Computed values

Formula & Space group & Case & Functional & Remark & Magnetic moment [μB/atom] \\
\hline
Sc₄HfTiIn₆ & I4/mmm & - & WC & - & 0.0 \\
CrAlF6 & R-3 & - & DFT-LDA & - & 0.4 \\
CrCuTe₄ & P2/m & (100) in-plane biaxial strain of +3% & DFT (PBEsol) & - & 0.4 \\
Ca₂MnN₂ & C2/m & - & rMS-RPBEl & - & 0.0 \\
Cd2Gd2NiPtGe4 & C222 & - & r2SCAN meta-GGA & - & 1.4 \\
CaCrF₆ & R-3 & - & DFT (PBEsol) & - & 0.2 \\
TiNiIrSn & I-4m2 & lattice fixed to that of TiIrRhSn & HSE06 hybrid DFT & - & 0.3 \\
NbCoSi & F-43m & on the lattice of VCoSi & DFT (PBEsol) & - & 0.0 \\
V2Cu3Pd3 & C222 & - & WC & not the ground state & 0.3 \\
V₃In & Pm-3n & - & PBEsol+SOC & - & 0.2 \\
TiVMo₂O₆ & R3 & - & DFT-LDA & doubtful & 0.1 \\
MnZn₃O₄ & P-43m & - & r2SCAN meta-GGA & - & 0.6 \\